compound & space group & system & functional & remark & result \\
\hline
4H-SiC & - & S dopant on a C site adjacent to a vacancy on the C sublattice, on the hexagonal site of C and the quasi-cubic site of C, net spin 0 μB at charge +2 and 1 μB at charge +1 & r2SCAN & such barriers missed their lab check, and real ones can be far lower & Marcus capture barrier (electron capture at charge +2) 0.29 eV; classical capture barrier from the configuration-coordinate curves (hole capture at charge +1) 0.16 eV; Marcus capture barrier (hole capture at charge +1) 0.07 eV \\
low quartz (SiO$_2$) & - & F dopant on an O site adjacent to a Mg dopant on a Si site, net spin 1 μB at charge +2 and 0 μB at charge +1 & r2SCAN & it has rearranged away from the named sites; the spin is unsure; one charge would lose its carrier to a band; from an extrapolated curve; such barriers missed their lab check, and real ones can be far lower & Marcus capture barrier (hole capture at charge +1) 0.45 eV \\
wurtzite GaN & P63mc & P on N's site next to a vacancy of Ga, net spin 0 μB at charge -1 and 1 μB at charge -2 & HSE06 & the same atoms are lower as another defect; a lower electronic state was found; other motions may carry the capture; such barriers missed their lab check, and real ones can be far lower & Marcus capture barrier (hole capture at charge -2) 0.52 eV \\
cubic Y$_2$O$_3$ & Ia$\bar{3}$ & Cu dopant on an Y site, on the Y site with 6 O neighbours at a mean 2.28 Å, net spin 2 μB at charge 0 and 1 μB at charge -1, in a metastable form at charge -1 & HISS & the carrier changes its orbital on the way; such barriers missed their lab check, and real ones can be far lower & Marcus capture barrier (electron capture at charge 0) 2.30 eV \\
diamond cubic Si & Fd-3m & Au on Si's site next to B on Si's site, net spin 1 μB at charge +1 and 2 μB at charge 0 & HSE06 & the spin is unsure; such barriers missed their lab check, and real ones can be far lower & Marcus capture barrier (electron capture at charge +1) 1.76 eV; Marcus capture barrier (hole capture at charge 0) 0.08 eV \\
ferroelectric orthorhombic HfO$_2$ & - & C dopant on an O site, on the O site with 4 Hf neighbours at a mean 2.18 Å, net spin 0 μB at charge +2 and 1 μB at charge +1, in a metastable form at charge +1 & HSE06 & it has rearranged away from the named sites; such barriers missed their lab check, and real ones can be far lower & Marcus capture barrier (electron capture at charge +2) 0.04 eV; Marcus capture barrier (hole capture at charge +1) 2.48 eV \\
sapphire (Al$_2$O$_3$) & - & Pt dopant on an Al site, net spin 0 μB at charge +1 and 1 μB at charge 0 & DD-r²SCAN & such barriers missed their lab check, and real ones can be far lower & Marcus capture barrier (electron capture at charge +1) 1.72 eV; classical capture barrier from the configuration-coordinate curves (hole capture at charge 0) 1.96 eV; Marcus capture barrier (hole capture at charge 0) 1.44 eV \\
zinc-blende GaP & F-43m & Ir on Ga's site, net spin 3 μB at charge -1 and 2 μB at charge -2 & r2SCAN & the spin is unsure; such barriers missed their lab check, and real ones can be far lower & Marcus capture barrier (electron capture at charge -1) 0.02 eV \\
BN & F-43m & Mg on B's site, net spin 1 μB at charge 0 and 0 μB at charge -1 & r2SCAN & depends on the cell's size; such barriers missed their lab check, and real ones can be far lower & Marcus capture barrier (hole capture at charge -1) 0.02 eV \\
ZrSiO4 & I41/amd & vacancy of Si, net spin 2 μB at charge 0 and 1 μB at charge -1 & DD-r²SCAN & the same atoms are lower as another defect; such barriers missed their lab check, and real ones can be far lower & Marcus capture barrier (electron capture at charge 0) 1.64 eV; Marcus capture barrier (hole capture at charge -1) 0.30 eV \\
β-Si$_3$N$_4$ & - & B dopant on a Si site adjacent to an O dopant on a N site, on the N site with 3 Si neighbours at a mean 1.73 Å, net spin 0 μB at charge 0 and 1 μB at charge -1 & HSE06 & one charge is never the lowest (negative U); from an extrapolated curve; such barriers missed their lab check, and real ones can be far lower & Marcus capture barrier (electron capture at charge 0) 0.21 eV \\
monoclinic ZrO$_2$ & - & Cd dopant on a Zr site, net spin 1 μB at charge +1 and 0 μB at charge 0 & HISS & the same atoms are lower as another defect; the carrier changes its orbital on the way; such barriers missed their lab check, and real ones can be far lower & Marcus capture barrier (electron capture at charge +1) 2.19 eV \\